Compound & Symmetry & System & experiment & Functional & Remark & Result \\
\hline
Sc4RuCo & P4/mmm & +0.5% biaxial strain in the (001) plane & - & SevenNet-0 (machine-learned potential) & - & atomic volume 19.7 Å^3/atom \\
CBrN & I4mm & P = 2 GPa & - & DD-PBE0 & - & theoretical E_g 7.59 eV \\
CuAu-ordered Ga2PAs & - & biaxially strained by -1% in the (001) plane & unstrained GaP0.5As0.5 (alloy, F-43m): band gap = 2.05 eV & WC & - & theoretical E_g 0.97 eV \\
C2H3AgClN & P21/m & P = 1.5 GPa & - & DSH & - & theoretical E_g 6.03 eV \\
C3H12AlN & R3m & on the lattice of C3H12GaN & - & r2SCAN+D3(BJ) & - & average electron effective mass 1.60 mₑ \\
Ti3Sn & Pm-3m & biaxially strained by -2.4% in the (110) plane & - & hybrid DFT (HSE06) & - & atomic volume 17.2 Å^3/atom \\
AgSnTlS3 & Cmcm & biaxially strained by -1.6% in the (001) plane & - & DFT (r2SCAN) & doubtful & imaginary refractive index (589 nm) 0.714 \\
UPS & P4/nmm & - & - & DFT-PBEsol & - & bulk modulus K 116 GPa \\
TaAg3 & Fm-3m & - & - & DFT (r2SCAN) & - & crystallographic density D_x 12.28 g/cm3; ⟨d_NN⟩ 2.809 Å; unit-cell edge length a 6.486 Å; average of the 12 shortest interatomic distances from the Ag site 2.954 Å \\
Ti5S4Se6 & C2/m & C2/m site ordering, fraction of unlike pairs = 53% & - & TM & doubtful: it includes the strain energy of another functional's geometry & ΔE_f -1.28 eV/atom \\
C14H18Ag2Cl4As2 & C2/m & - & - & rVV10 & - & theoretical E_g 0.00 eV \\
SnGe4Te5 & Cm & ε_[100] = -1%, uniaxial & - & DFT-PBEsol & - & unit-cell edge length a 7.369 Å; unit-cell parameter b 4.215 Å; c-axis lattice parameter 17.53 Å; crystallographic density D_x 6.442 g/cm3; ⟨d_NN⟩ 2.861 Å; shortest Te–neighbor distance in the first coordination shell 2.838 Å \\
CrWPt6 & P-6m2 & - & - & HISS & - & spin polarization P close to the Fermi level 0.69 %; highest spin magnetic moment among all atomic sites 3.571 μ_B \\
C18H12AgS12 & P-1 & - & - & r2SCAN+D3(BJ) & - & ΔE_f 0.04 eV/atom \\
NiWSb2 & P63/mmc & - & - & SCAN & doubtful: it includes the strain energy of another functional's geometry & ΔE_f 0.24 eV/atom \\
Cd4S3 & R-3m & - & - & PET-OMat-S (machine-learned potential) & - & atomic volume 22.0 Å^3/atom \\